Q: What does PBE0-D3(BJ)//ωB97X-D3(BJ) give for the gas-phase ion-pair formation e⁻ + MgCl(NHMe) → Mg(NHMe)⁺ + Cl⁻ + e⁻ (remark: not checked against measurements)?
A: The thermochemical threshold at 0 K is 8.30 eV.

Task: estimate the r2SCAN-D4//ωB97X-D3(BJ) result for dissociative electron ionisation of an isolated CFBrI molecule into CFBr⁺, atomic iodine and 2 outgoing electrons (remark: not checked against measurements).
Answer: thermochemical threshold at 0 K 11.14 eV

Q: What does r2SCAN-D4//ωB97X-D3(BJ) give for the gas-phase dissociative electron attachment e⁻ + ZnMe2(NH3) → ZnMe(NH3) + CH3⁻ (remark: not checked against measurements)?
A: The thermochemical threshold at 0 K is 3.08 eV.

Task: estimate the B2GP-PLYP-D3(BJ)//ωB97X-D3(BJ) result for the gas-phase dissociative ionization e⁻ + ZnMe(NHMe) → ZnMe⁺ + NHMe + 2 e⁻ (remark: not checked against measurements).
Answer: thermochemical threshold at 0 K 10.48 eV